First-principles data

[r2SCAN+U] MgMnO(PO4) (Cc): EFG tensor eigenvalue V_zz for Mg = -2.68 ×10²¹ V/m², asymmetry parameter η of the Mg EFG tensor = 0.18, magnitude of e²qQ/h at the Mg site = 12.9 MHz, highest zero-field quadrupole resonance frequency of the Mg nuclei = 3.84 MHz, EFG tensor eigenvalue V_zz for Mn = -2.72 ×10²¹ V/m², asymmetry parameter η of the Mn EFG tensor = 0.61
[DFT-r2SCAN] La2Co2Te (P6_3/mmc): site-resolved magnetic moment (La) = -0.17 μB, site-resolved magnetic moment (Co) = 1.75 μB
[DFT-r2SCAN] ScZrFeSi2 (C2/m): free-carrier plasma frequency = 1.81 eV, square root of the mean-square Fermi velocity = 2.08 ×10⁵ m/s, ρλ = 33.7 ×10⁻¹⁶ Ω m², ħω_p,min = 1.61 eV, largest intraband plasma frequency = 1.93 eV, product of bulk resistivity and mean free path (ρ_0λ) along the optimal axis = 29.4 ×10⁻¹⁶ Ω m²
[DFT-HSE06] YBiTe3 (P2_1/m): computed lowest direct bandgap = 1.64 eV, computed band gap in the presence of spin-orbit coupling = 0.47 eV, computed direct band gap with SOC = 0.77 eV
[r2SCAN shifted to the HSE06 gap] CaTeO3 (P21/c): refractive index in the long-wavelength limit = 1.85, clamped-ion dielectric permittivity ε(∞) = 3.43, index of refraction n for 589 nm light = 1.89, birefringence Δn at long wavelengths = 0.078, birefringence at 589 nm = 0.087, V-number = 29
[r2SCAN+rVV10] PbCdInBr5 (C2/c): mean energy of the filled indium 5s states measured from the valence band edge = -1.99 eV, In 5p PDOS per atom integrated over occupied states = 0.8, Br 4p PDOS per atom integrated over occupied states = 5.5, mean energy of the filled bromine 4p states measured from the valence band edge = -1.94 eV
[r2SCAN+rVV10] C2H6CdCl2N10 (P21/c): hole effective mass at 18° from the c axis = 11 m₀, b-axis hole mass m_h,b = 20 m₀, hole effective mass at 18° from the normal to the bc plane = 23 m₀
[DFT-r2SCAN] BaCuZn (C2/m): average Bader volume of Ba = 29.6 Å3, average Bader volume of Cu = 21.7 Å3, average Bader volume of Zn = 24.0 Å3
[DFT-r2SCAN] V6MnFe (I4/mmm): maximum spin moment within an atomic sphere = 2.19 μB
[r2SCAN+rVV10] Cs2HfCl4F2 (C2/m): n-type DOS effective mass = 6.0 m₀, 300 K effective density of conduction-band states N_C = 3.7e+20 cm⁻³, energy difference between the first and second conduction bands = 0.93 eV, effective mass of holes = 3.1 m₀, valence band DOS mass = 6.8 m₀, N_v at 300 K = 4.4e+20 cm⁻³
[DFT-r2SCAN] Hf2ZrCoCu2Al3 (Amm2): absorptive part of the interband relative permittivity at 3 eV = 15, absorptive part of the interband relative permittivity at 5 eV = 8.2
[r2SCAN shifted to the HSE06 gap] Ba2GaHP4O14 (P-1): refractive index in the long-wavelength limit = 1.66, clamped-ion dielectric permittivity ε(∞) = 2.75, index of refraction n for 589 nm light = 1.67, birefringence Δn at long wavelengths = 0.034, birefringence at 589 nm = 0.035, V-number = 78